DFT (PBEsol) predicts that an atomic H adsorbate on the (111)-oriented surface of Pt (space group Fm$\bar{3}$m) (H in an hcp site at the close-packed B-type step (triangular microfacet) of unreconstructed vicinal (332), coordinated to 1 step-edge Pt and 2 terrace Pt, terrace width 12.8 Å, one H per 8.3 Å of step) (remark: not checked against measurements) has an energy relative to its best terrace site of 0.04 eV.
RPBE//r2SCAN+rVV10 predicts that the etch step (*Si)2(*SiH)Si(NH2) + HF(g) → (*Si)2SiF(NH2) + *SiH2 (HF breaking the Si-Si dimer bond) on Si(100)-2×1 with the dangling bond of every dimer atom saturated by one H (A$_{cell}$ = 1.18 nm²) (remark: r2SCAN+rVV10 missed its lab check on barriers) has an activation barrier (from the adsorbed state) of 1.68 eV, a transition-state energy (relative to the separated reactants) of 1.40 eV and a reverse barrier of 2.27 eV.
PBE0-D3(BJ)//ωB97X-D3(BJ) gives the gas-phase ion-pair formation e⁻ + AsH2(NH2) → AsH2⁺ + NH2⁻ + e⁻ (remark: not checked against measurements) a thermochemical threshold energy at 0 K of 11.59 eV.
transition-state theory on r2SCAN+rVV10 predicts that the reaction OH* + benzotriazole → C6H4N3* + H2O on non-crystalline HfO$_2$ with 6.7 surface OH groups per square nanometer (10 Pa gas pressure, 1.19 nm² cell) (remark: this method missed its lab check on sticking probabilities; a lower path may exist; one patch of a glass that a learned potential made; other bonds change too) has a Arrhenius activation energy of the reaction from the adsorbed state (250 °C) of 0.30 eV, a log10 of the prefactor of the reaction from the adsorbed state in s⁻¹ (250 °C) of 13.3, a log10 of the rate constant of the reaction from the adsorbed state in s⁻¹ (250 °C) of 10.5 and a log10 of the forward rate per site in s⁻¹, ignoring the reverse reaction (250 °C) of 4.3.
DFT (r2SCAN) gives an O atom (bonded to 1 In, 1 Ga and 2 Zn; 2.76 Å from the defect) at an O vacancy (charge +2; the missing O was bonded to 1 In, 2 Ga and 1 Zn; nearest metals In at 2.3 Å, Zn at 2.3 Å, Ga at 2.4 Å, Ga at 2.7 Å and Ga at 2.9 Å) in a-InGaZnO$_4$ (remark: not checked against measurements; a learned potential made the glass; includes a lasting rearrangement of the glass; without the cell's charged background, about 0.2 eV higher per unit of positive charge; with the core hole its sign may differ) an initial-state O 1s binding-energy shift (relative to its element's mean in the defect-free film) of 0.38 eV and an initial-state O 1s binding-energy shift (relative to the same atom without the defect) of 0.43 eV.
r2SCAN+rVV10 gives polar orthorhombic (Pca21) HfO2 with Sc on 18.8% of the cation sites and compensating vacancies on 4.69% of the O sites (stress-free, one quasi-random Hf26Sc6O61 cell) (remark: the polar phase is strongly distorted; a more distorted form of the stress-free polar phase is lower) a volume per cation site of 32.93 Å³ and a mean polar displacement of the anions from their fluorite sites of 0.194 Å.
LAK on r2SCAN geometries gives an In atom (bonded to 5 O; 3.76 Å from the defect) at an O vacancy holding one H (charge +1; as H on metal; the missing O was bonded to 1 In and 2 Zn; nearest metals Zn at 1.8 Å, In at 2.0 Å, Zn at 2.8 Å, Zn at 2.9 Å and Zn at 3.0 Å) in amorphous phase of In-Ga-Zn-O with 1:1:2 cation stoichiometry (remark: such values missed their lab check, which had only other elements; a learned potential made the glass) a quadrupole coupling C_Q of ¹¹⁵In of 282 MHz.
B2GP-PLYP-D3(BJ)//ωB97X-D3(BJ) gives the gas-phase dissociative electron attachment e⁻ + WO2(NMe2) → WO2 + NMe2⁻ (remark: not checked against measurements) a thermochemical threshold energy at 0 K of 3.98 eV.
ωB97M-V/SMD//B3LYP-D4 with 12 explicit outer waters gives the aqueous deprotonation step [NbOF$_2$(OH)$_2$(H$_2$O)]⁻ → [NbOF$_2$(OH)$_3$]²⁻ + H⁺ (remark: this method missed its lab check; the method's mean absolute error on like measurements is 1.6 log units) a pKa at 25 °C of 7.6 and a standard Gibbs energy of reaction at 25 °C of 43.6 kJ/mol.
transition-state theory on r2SCAN+rVV10 predicts that the etch step *MoO2 + *O → MoO3(g) (the Mo is an adatom, and takes O from the terrace) on Mo(110) with 8.0 O per nm² on its terrace (1.12 nm² cell) (remark: not checked against measurements; a higher saddle may lie on the way; the products lie above the transition state; the saddle may be that of another motion) has a log10 of the rate constant of crossing the barrier in s⁻¹ (25 °C) of 2.6, a log10 of the rate constant of crossing the barrier in s⁻¹ (250 °C) of 6.9 and a log10 of the rate constant of crossing the barrier in s⁻¹ (600 °C) of 9.2.
TASK gives a Si dangling bond with three C back bonds near the interface of SiO$_2$ on 4H-SiC{0001} polar faces (depth 0.8 Å in the 4H-SiC, SiO$_2$ on Si-face (0001), interface 1) (remark: one site in one model; the same calculation in HSE06 failed its lab check) an effective correlation energy U (charge 0) of 1.49 eV.
hybrid DFT (HSE06) predicts that Fe$_{Zr}$ in monoclinic ZrO$_2$ (space group P2$_1$/c) (charge -1, spin 5/2, about C1 symmetry, nucleus: Fe with 6 O at 1.96 to 2.34 Å, part of the defect and with the most spin) (remark: transition-metal guests' couplings missed their lab check; the orbital term is left out, and may be large) has an isotropic ⁵⁷Fe hyperfine coupling a of -21.2 MHz and an axial ⁵⁷Fe hyperfine coupling b (A∥ = a + 2b) of 0.11 MHz.
ωB97M-V//ωB97X-D3(BJ) predicts that gaseous Pd(allyl)2 (name: bis(allyl)palladium) has a C 2p share of the orbital emptied by vertical ionization of 96 % and a root-mean-square radius of the orbital emptied by vertical ionization of 2.3 Å.
PBE0-D3(BJ)//ωB97X-D3(BJ) gives the gas-phase electron-impact dissociative ionization W(CO)$_4$(PH$_3$) + e⁻ → CO⁺ + W(CO)$_3$(PH$_3$) + 2e⁻ (remark: not checked against measurements) a thermochemical threshold energy at 0 K of 16.05 eV.
rev-vdW-DF2//r2SCAN+rVV10 predicts that the reaction OH(surface) + 1/2 Cl2(g) → Cl(surface) + 1/2 O2(g) + 1/2 H2(g) on Si0.5Ge0.5(100), with OH on each dimer's Si and H on its Ge, on alternate sides of the row, after replacing 3.3 OH per nm² by Cl (1.23 nm² slab cell) (remark: r2SCAN+rVV10 missed its lab check on metals; one random arrangement of the alloy) has a mean reaction energy (from zero up to this coverage) of 1.32 eV.
DD-PBE0 gives substitutional Cl at the O site in amorphous Ga$_2$O$_3$ (O site originally coordinated by three Ga atoms at 1.81, 1.89 and 1.90 Å) (remark: a learned potential made the glass; not checked against measurements; one site in one model) a reaction energy of filling the O vacancy (negative if favourable) (from ½Cl2, charge 0 when empty and +1 when filled, Fermi level at the conduction band minimum) of 0.22 eV and a reaction energy of filling the O vacancy (negative if favourable) (from ½Cl2, charge +2 when empty and +1 when filled, Fermi level at the conduction band minimum) of -3.92 eV.
DFT (r2SCAN) gives O$_{i}$ in InP (charge-neutral) (remark: rough, as an atom is too loosely held to be harmonic) an on-site force constant of O (softest direction) of 0.8 eV/Å², an on-site force constant of O (intermediate direction) of 4.0 eV/Å² and an on-site force constant of O (stiffest direction) of 42.3 eV/Å².
DFT (r2SCAN) predicts that an O atom (neighbours Ga at 1.86 Å (which has 4 O), Ga at 1.86 Å (4 O), In at 2.11 Å (4 O); 3.76 Å from the defect) at an O vacancy holding one H (charge 0; as H on metal; the missing O was bonded to 3 In and 1 Zn; nearest metals In at 2.0 Å, In at 2.1 Å, Zn at 2.4 Å, Zn at 3.2 Å and Zn at 3.2 Å) in amorphous phase of In-Ga-Zn-O with 2:1:3 cation stoichiometry (remark: a learned potential made the glass; it may ionize in a larger cell; this form is never the stable one in HSE06) has a net s spin on the atom (in its PAW sphere) of 0.008 electrons and a net p spin on the atom (in its PAW sphere) of 0.045 electrons.
DFT (r2SCAN) predicts that an O atom (bonded to 2 Ga and 1 Zn; 2.21 Å from the defect) at interstitial H (charge -1; as a hydroxyl; nearest metals Ga at 2.4 Å, Zn at 2.6 Å, In at 3.0 Å, Ga at 3.1 Å and Zn at 3.3 Å) in amorphous In-Ga-Zn oxide (In:Ga:Zn = 1:3:2) (remark: such values missed their lab check; a learned potential made the glass; metals trap two of the electrons, and in HSE06 such forms are almost never as stable as charge +1; includes a lasting rearrangement of the glass) has a quadrupole coupling C_Q of ¹⁷O of 5.38 MHz and a field-gradient asymmetry η of 0.37.
DFT (r2SCAN) gives tetragonal P42/nmc ZrO$_2$ with Ca substituting 3.12% of the cation sites and charge-compensating vacancies on 1.56% of the O sites (in-plane cell vectors of the polar phase's (111) plane scaled by -1% biaxial strain, own orientation of lowest energy, one special quasi-random Zr$_{31}$CaO$_{63}$ cell) (remark: not checked against measurements) a mean optical permittivity of 5.01.
r2SCAN-D4//ωB97X-D3(BJ) gives the gas-phase dissociative electron attachment e⁻ + HfCl3 → HfCl2⁻ + Cl (remark: not checked against measurements) a thermochemical threshold energy at 0 K of 4.18 eV.
transition-state theory on HSE06-D3(BJ)//r2SCAN+rVV10 predicts that the reaction O-H* + HfCl4 → O-HfCl3* + HCl at a full inhibitor layer of trimethoxy(propyl)silane (bound by Si(nPr)(OMe)3 + H* → SiC5H13O2* + CH4O; 1.6 per nm²) on amorphous Ta2O5 with 4.7 OH per nm² (1.27 nm² cell, gas at 10 Pa) (remark: not checked against measurements; one patch of a glass that a learned potential made; the slab has a lower form; with estimated vibrations) has a Arrhenius activation energy of the reaction from the adsorbed state (250 °C) of 0.77 eV, a log10 of the rate constant of the reaction from the adsorbed state in s⁻¹ (250 °C) of 5.7, a log10 of the reverse rate constant in s⁻¹ (250 °C) of 9.5, a Arrhenius activation energy of desorption of the gaseous product (250 °C) of 0.37 eV, a log10 of the rate constant of desorption of the gaseous product in s⁻¹ (250 °C) of 11.9 and a log10 of the reaction probability per collision (250 °C) of 0.0.
rev-vdW-DF2//r2SCAN+rVV10 predicts that the reaction C5H13O3Si* + H* → C5H14O3Si at a full inhibitor layer of trimethoxy(propyl)silane (bound by Si(nPr)(OMe)3 + H* → SiC5H13O2* + CH4O; 2.8 per nm²) on non-crystalline SiO$_2$ with 4.1 surface OH groups per square nanometer (in-plane cell area 1.45 nm²) (remark: r2SCAN+rVV10 missed its lab check on layers' densities and losses; a higher saddle may lie on the way; one patch of a glass that a learned potential made; the slab has a lower form) has an activation barrier of 3.30 eV.
r2SCAN+rVV10 predicts that the reaction O-H* + Ru(EtCp)2 → O-Ru(EtCp)* + EtCpH (Ru(EtCp)2 = bis(ethylcyclopentadienyl)ruthenium) at a full inhibitor layer of ethanol (bound by EtOH + OH* → C2H5O* + H2O; 5.4 per nm²), less one molecule per cell, on non-crystalline Al$_2$O$_3$ with 7.2 surface OH groups per square nanometer (in-plane cell area 1.11 nm²) (remark: not checked against measurements; one patch of a glass that a learned potential made; the slab has a lower form) has a reaction energy (from the separated reactants to the adsorbed products) of 1.51 eV and a reaction energy (from the separated reactants to the separated products) of 2.15 eV.